DFT results

## amorphous In-Ga-Zn-O (In:Ga:Zn = 1:2:1), O atom (bonded to 3 Ga; 2.87 Å from the defect) at an O vacancy holding one H (charge -1; as H on metal; the missing O was bonded to 1 In and 2 Ga; nearest metals Ga at 1.9 Å, In at 2.0 Å, Ga at 2.5 Å, Zn at 2.7 Å and In at 3.1 Å)
HSE06 on r²SCAN geometries results
remark: such values missed their lab check; a learned potential made the glass; metals trap two of the electrons, and in HSE06 such forms are almost never as stable as charge +1; includes a lasting rearrangement of the glass
quadrupole coupling C_Q of ¹⁷O: 5.21 MHz

## amorphous In-Ga-Zn-O (In:Ga:Zn = 2:3:1), O atom (bonded to 1 In, 1 Ga and 2 Zn at 1.84 to 2.37 Å), defect-free, quenched sample 6
HSE06 on r²SCAN geometries results
remark: such values missed their lab check; a learned potential made the glass
quadrupole coupling C_Q of ¹⁷O: -3.05 MHz